First-principles data

## Mo(110) (clean surface), 1,2,4-triazole adsorbed, surface cell area 1.12 nm²
r2SCAN+rVV10 results
closest N···Mo contact, N of the molecule to Mo of the surface: 2.11 Å
closest C···Mo contact, C of the molecule to Mo of the surface: 2.42 Å
largest C-N bond stretch on adsorption: 11 %
adsorbate net charge from Bader analysis: -1.12 e